{"formula": "MgGe(BO3)2", "sg": "R-3", "xc": "r²SCAN", "rms displacement of Mg along c at 298 K [Å]": 0.070, "u_rms,⊥c(Mg, 298 K) [Å]": 0.070, "rms displacement of Ge along c at 298 K [Å]": 0.057, "u_rms,⊥c(Ge, 298 K) [Å]": 0.050, "rms displacement of B along c at 298 K [Å]": 0.070, "u_rms,⊥c(B, 298 K) [Å]": 0.057}
{"formula": "RbGaH2AsO4F3", "sg": "C2/c, monoclinic", "xc": "r²SCAN", "u_rms(H) along a at 298 K [Å]": 0.149, "rms vibrational amplitude of H in the b direction at 298 K [Å]": 0.192, "rms displacement of H along c at 298 K [Å]": 0.215, "u_rms(As) along a at 298 K [Å]": 0.095, "rms vibrational amplitude of As in the b direction at 298 K [Å]": 0.112, "rms displacement of As along c at 298 K [Å]": 0.112}
{"formula": "CaCo2Si2", "sg": "I4/mmm", "xc": "r²SCAN", "rms displacement of Ca along c at 298 K [Å]": 0.078, "u_rms,⊥c(Ca, 298 K) [Å]": 0.073, "rms displacement of Co along c at 298 K [Å]": 0.067, "u_rms,⊥c(Co, 298 K) [Å]": 0.060, "rms displacement of Si along c at 298 K [Å]": 0.076, "u_rms,⊥c(Si, 298 K) [Å]": 0.065}
{"formula": "Ag3Cr(NH3)6(CN)6·2H2O", "sg": "P-1", "xc": "r²SCAN+rVV10", "u_rms(Ag) along a at 298 K [Å]": 0.208, "rms vibrational amplitude of Ag in the b direction at 298 K [Å]": 0.225, "rms displacement of Ag along c at 298 K [Å]": 0.191, "u_rms(Cr) along a at 298 K [Å]": 0.137, "rms vibrational amplitude of Cr in the b direction at 298 K [Å]": 0.123, "rms displacement of Cr along c at 298 K [Å]": 0.148}